DFT results

Q: What does r²SCAN give for monoclinic Cs2Ag2PtTe3 (P2_1/m)?
A: The volume is 33.1 Å³/atom.

Task: estimate the r2SCAN+rVV10 result for orthorhombic SiC2H3F3 (Pma2).
Answer: volume 10.5 Å³/atom